Calculated properties

Q: What does B2GP-PLYP-D3(BJ)//ωB97X-D3(BJ) give for the gas-phase dissociative ionization e⁻ + Me2S → SMe + CH3⁺ + 2 e⁻ (parent molecule: dimethyl sulfide) (remark: not checked against measurements)?
A: The thermochemical onset at 0 K is 12.76 eV.

Q: What does DFT-r2SCAN give for an In atom (neighbours O at 2.05, 2.11, 2.13, 2.17, 2.42 and 2.43 Å; nearest metal Ga at 3.10 Å; 5.82 Å from the defect) at an O vacancy holding one H (charge 0; as H on metal; the missing O was bonded to 2 In, 1 Ga and 1 Zn; nearest metals Zn at 1.9 Å, Ga at 1.9 Å, In at 2.0 Å, In at 2.4 Å and Zn at 3.2 Å) in amorphous InGaZnO4 (cooled at 3 K/ps) (remark: a learned potential made the glass; it may ionize in a larger cell; this form is never the stable one in HSE06)?
A: The s-orbital spin population in the atom's PAW sphere is 0.003 electrons, the p contribution to the atom's net spin in its projector augmented-wave (PAW) sphere is 0.002 electrons and the d spin density integrated over the atom's PAW sphere is 0.001 electrons.

Q: What does r2SCAN ΔSCF on r2SCAN+rVV10 geometries give for an O atom (in ClMoO2; bonded to Mo, and to W of the surface) of the adsorbed product of the step MoO2Cl2 → MoO2Cl* + Cl* on clean W(110) (surface concentration Γ = 0.88 nm⁻²) (remark: its lab check passed, but had no case like this; the product may have lower forms)?
A: The O 1s core-level binding energy (CLBE, Fermi-level reference, aligned to one measured peak) is 529.92 eV.

Task: estimate the BEEF-vdW on rescaled rev-vdW-DF2 geometries result for Ge in place of one Ni atom 3.8 Å below the Ni-terminated δ-Ni2Si(100) surface (axes b < a < c, Ge relaxes off the site) (remark: the same calculation in rev-vdW-DF2 missed its lab check on pure metals; the clean slab may be magnetic; a host atom moved far off its site).
Answer: incorporation energy of Ge in place of Ni with respect to crystalline Ge and ferromagnetic crystalline Ni 1.67 eV